Within r2SCAN+rVV10, N2H8InF5 (C2/c) is found to have a principal EFG component V_zz at the N site of -0.22 ×10²¹ V/m², a nitrogen electric field gradient (EFG) asymmetry parameter of 0.58, a N quadrupolar coupling magnitude of 0.108 MHz, a highest-frequency N NQR line of 0.096 MHz, a principal EFG component V_zz at the In site of 7.77 ×10²¹ V/m² and an indium electric field gradient (EFG) asymmetry parameter of 0.14.

Within r²SCAN, Zn2FeZr6 (P-62m) is found to have a principal EFG component V_zz at the Fe site of 7.06 ×10²¹ V/m², an iron electric field gradient (EFG) asymmetry parameter of 0.00, a principal EFG component V_zz at the Zn site of 6.32 ×10²¹ V/m², a zinc electric field gradient (EFG) asymmetry parameter of 0.00, a Zn quadrupolar coupling magnitude of 18.7 MHz and a highest-frequency Zn NQR line of 5.60 MHz.

Within r²SCAN, CoSi4 (P3121) is found to have a principal EFG component V_zz at the Co site of -1.96 ×10²¹ V/m², a cobalt electric field gradient (EFG) asymmetry parameter of 0.74, a Co quadrupolar coupling magnitude of 19.9 MHz and a highest-frequency Co NQR line of 4.03 MHz.

Sn2AgTeSe2 (Cmc21) was studied in r2SCAN+rVV10, where its principal EFG component V_zz at the Ag site equals 8.15 ×10²¹ V/m², its silver electric field gradient (EFG) asymmetry parameter equals 0.02, its principal EFG component V_zz at the Sn site equals -5.45 ×10²¹ V/m², its tin electric field gradient (EFG) asymmetry parameter equals 0.43, its principal EFG component V_zz at the Te site equals -21.4 ×10²¹ V/m² and its tellurium electric field gradient (EFG) asymmetry parameter equals 0.98.

Within r2SCAN+rVV10, La2AgKBr8 (P2/m) is found to have a principal EFG component V_zz at the La site of 8.37 ×10²¹ V/m², a lanthanum electric field gradient (EFG) asymmetry parameter of 0.91, a La quadrupolar coupling magnitude of 41.7 MHz and a highest-frequency La NQR line of 8.15 MHz.

FeB2 (Pnma) was studied in r²SCAN, where its principal EFG component V_zz at the Fe site equals -1.60 ×10²¹ V/m², its iron electric field gradient (EFG) asymmetry parameter equals 0.81, its principal EFG component V_zz at the B site equals -0.80 ×10²¹ V/m², its boron electric field gradient (EFG) asymmetry parameter equals 0.19, its B quadrupolar coupling magnitude equals 0.786 MHz and its highest-frequency B NQR line equals 0.396 MHz.

BiLa4Te2Se (P2/m) was studied in r2SCAN+rVV10, where its principal EFG component V_zz at the Bi site equals 1.96 ×10²¹ V/m², its bismuth electric field gradient (EFG) asymmetry parameter equals 0.57, its Bi quadrupolar coupling magnitude equals 20.0 MHz, its highest-frequency Bi NQR line equals 3.24 MHz, its principal EFG component V_zz at the Se site equals -1.03 ×10²¹ V/m² and its selenium electric field gradient (EFG) asymmetry parameter equals 0.08.

Within r²SCAN, Fe2Zr2Ge2C (C2/m) is found to have a principal EFG component V_zz at the Zr site of 3.62 ×10²¹ V/m², a zirconium electric field gradient (EFG) asymmetry parameter of 0.68, a Zr quadrupolar coupling magnitude of 15.4 MHz, a highest-frequency Zr NQR line of 4.31 MHz, a principal EFG component V_zz at the Fe site of -5.14 ×10²¹ V/m² and an iron electric field gradient (EFG) asymmetry parameter of 0.57.

CuMg2WO6 (P21/c) was studied in r2SCAN+U, where its principal EFG component V_zz at the Cu site equals -12.1 ×10²¹ V/m², its copper electric field gradient (EFG) asymmetry parameter equals 0.16, its Cu quadrupolar coupling magnitude equals 64.1 MHz, its highest-frequency Cu NQR line equals 32.2 MHz, its principal EFG component V_zz at the Mg site equals 1.38 ×10²¹ V/m² and its magnesium electric field gradient (EFG) asymmetry parameter equals 0.74.

Within r²SCAN, CuNiY (P-6m2) is found to have a principal EFG component V_zz at the Y site of -3.59 ×10²¹ V/m², an yttrium electric field gradient (EFG) asymmetry parameter of 0.00, a principal EFG component V_zz at the Ni site of 2.42 ×10²¹ V/m², a nickel electric field gradient (EFG) asymmetry parameter of 0.00, a Ni quadrupolar coupling magnitude of 9.48 MHz and a highest-frequency Ni NQR line of 4.74 MHz.

Within r²SCAN, Sr2Rh3PdGe4 (P-4m2) is found to have a principal EFG component V_zz at the Sr site of 1.54 ×10²¹ V/m², a strontium electric field gradient (EFG) asymmetry parameter of 0.40, a Sr quadrupolar coupling magnitude of 11.4 MHz, a highest-frequency Sr NQR line of 1.87 MHz, a principal EFG component V_zz at the Pd site of 6.86 ×10²¹ V/m² and a palladium electric field gradient (EFG) asymmetry parameter of 0.00.

NiRaIO6 (P312) was studied in r²SCAN, where its principal EFG component V_zz at the I site equals 3.14 ×10²¹ V/m², its iodine electric field gradient (EFG) asymmetry parameter equals 0.48, its I quadrupolar coupling magnitude equals 52.3 MHz, its highest-frequency I NQR line equals 15.0 MHz, its principal EFG component V_zz at the O site equals 13.8 ×10²¹ V/m² and its oxygen electric field gradient (EFG) asymmetry parameter equals 0.32.

Y2ZrPd5Al2 (P4/mbm) was studied in r²SCAN, where its principal EFG component V_zz at the Y site equals 4.60 ×10²¹ V/m², its yttrium electric field gradient (EFG) asymmetry parameter equals 0.42, its principal EFG component V_zz at the Zr site equals -3.74 ×10²¹ V/m², its zirconium electric field gradient (EFG) asymmetry parameter equals 0.00, its Zr quadrupolar coupling magnitude equals 15.9 MHz and its highest-frequency Zr NQR line equals 4.77 MHz.

N3SO2F (Cc) was studied in r2SCAN+rVV10, where its principal EFG component V_zz at the S site equals -8.76 ×10²¹ V/m², its sulfur electric field gradient (EFG) asymmetry parameter equals 0.86, its S quadrupolar coupling magnitude equals 14.7 MHz, its highest-frequency S NQR line equals 8.20 MHz, its principal EFG component V_zz at the F site equals 24.4 ×10²¹ V/m² and its fluorine electric field gradient (EFG) asymmetry parameter equals 0.08.

Pd8Bi4Se (Pmm2) was studied in r²SCAN, where its principal EFG component V_zz at the Se site equals 8.98 ×10²¹ V/m² and its selenium electric field gradient (EFG) asymmetry parameter equals 0.05.

Within r2SCAN+rVV10, NpCs2O2S2 (C2/m) is found to have a principal EFG component V_zz at the Cs site of 4.63 ×10²¹ V/m², a cesium electric field gradient (EFG) asymmetry parameter of 0.49, a Cs quadrupolar coupling magnitude of 0.384 MHz, a highest-frequency Cs NQR line of 0.080 MHz, a principal EFG component V_zz at the O site of 2.13 ×10²¹ V/m² and an oxygen electric field gradient (EFG) asymmetry parameter of 0.35.

Within r²SCAN, PtRh3W (P-1) is found to have a principal EFG component V_zz at the W site of 7.66 ×10²¹ V/m² and a tungsten electric field gradient (EFG) asymmetry parameter of 0.28.

Within r2SCAN+rVV10, NpYRb2Te4 (P2/m) is found to have a principal EFG component V_zz at the Y site of 0.60 ×10²¹ V/m² and an yttrium electric field gradient (EFG) asymmetry parameter of 0.42.

Within r2SCAN+rVV10, MoOAsF9 (P21/c) is found to have a principal EFG component V_zz at the Mo site of -12.6 ×10²¹ V/m², a molybdenum electric field gradient (EFG) asymmetry parameter of 0.69, a Mo quadrupolar coupling magnitude of 6.70 MHz, a highest-frequency Mo NQR line of 1.87 MHz, a principal EFG component V_zz at the As site of 15.5 ×10²¹ V/m² and an arsenic electric field gradient (EFG) asymmetry parameter of 0.02.

ZrS2 (P63mc) was studied in r2SCAN+rVV10, where its principal EFG component V_zz at the Zr site equals -0.46 ×10²¹ V/m², its zirconium electric field gradient (EFG) asymmetry parameter equals 0.01, its Zr quadrupolar coupling magnitude equals 1.95 MHz and its highest-frequency Zr NQR line equals 0.585 MHz.

MoRh2Cu (Pmmn) was studied in r²SCAN, where its principal EFG component V_zz at the Cu site equals 1.63 ×10²¹ V/m², its copper electric field gradient (EFG) asymmetry parameter equals 0.31, its Cu quadrupolar coupling magnitude equals 8.67 MHz and its highest-frequency Cu NQR line equals 4.41 MHz.

Within r2SCAN+U, TiMgRbF6 (Imma) is found to have a principal EFG component V_zz at the Rb site of -1.27 ×10²¹ V/m², a rubidium electric field gradient (EFG) asymmetry parameter of 0.28, a Rb quadrupolar coupling magnitude of 4.10 MHz, a highest-frequency Rb NQR line of 2.08 MHz, a principal EFG component V_zz at the Mg site of -1.43 ×10²¹ V/m² and a magnesium electric field gradient (EFG) asymmetry parameter of 0.15.

Within r²SCAN, YMg9Cu3 (C2/m) is found to have a principal EFG component V_zz at the Y site of -0.88 ×10²¹ V/m² and an yttrium electric field gradient (EFG) asymmetry parameter of 0.28.

In3Rh4Fe (P4/mmm) was studied in r²SCAN, where its principal EFG component V_zz at the Fe site equals 2.70 ×10²¹ V/m² and its iron electric field gradient (EFG) asymmetry parameter equals 0.00.